DFT results

formula; space group; case; theory; remark; result
amorphous InGaZnO4 (a-InGaZnO4); -; "O atom (bonded to 3 In and 1 Ga; 3.65 Å from the defect) at an O vacancy holding one H (charge +1; as H on metal; the missing O was bonded to 2 In and 2 Zn; nearest metals In at 2.0 Å, Zn at 2.2 Å, Zn at 2.2 Å, In at 2.6 Å and Zn at 3.2 Å)"; LAK on r2SCAN geometries; "such values missed their lab check; a learned potential made the glass"; C_Q(¹⁷O) -4.12 MHz
hydroxylated α-cristobalite SiO2(101) with 4.9 single silanols per nm²; -; "reaction O-AlMe(OiPr)* + H2O + H2O → O-Al(OH)(OiPr)* + CH4 + H2O (co-reactant's ligand exchange; following O-H* + AlMe2(OiPr) → O-AlMe(OiPr)* + CH4; the grafted Al is bonded to one O and one OH of the surface), 1.63 nm² cell"; ωB97M-V//r2SCAN+rVV10 with a CCSD(T) cluster correction; r2SCAN+rVV10 missed its lab check on barriers; "forward reaction barrier from the adsorbed state 1.36 eV; energy of the transition state above the separated reactants -0.13 eV; reverse activation energy from the adsorbed products 1.96 eV"
a-Al2O3 (7.2 OH/nm²); -; "reaction AlMe3 → AlMe2* + Me* (AlMe3 = trimethylaluminium) at a full inhibitor layer of (dimethylamino)trimethylsilane (bound by SiMe3(NMe2) + H* → SiC3H9* + C2H7N; 2.7 per nm²), less one molecule per cell,, 1.11 nm² cell"; optB88-vdW//r2SCAN+rVV10; "not checked against measurements; one patch of a glass that a learned potential made; the slab has a lower form"; reaction energy to the adsorbed products, relative to the separated reactants -0.06 eV
diamond cubic elemental silicon; Fd-3m, #227; Ru at an interstitial site (Ru_i), charge 0, spin 1, about Td symmetry, nucleus: Si with 4 Si at 2.35 to 2.36 Å, 4.52 Å from the atom with the most spin, mean of 12 alike; HSE; the isotropic part lacks core polarization; "weakest principal silicon-29 hyperfine coupling -8.92 MHz; intermediate-magnitude principal value of the ²⁹Si hyperfine tensor -9.21 MHz; largest-magnitude principal value of the ²⁹Si hyperfine tensor -11.7 MHz"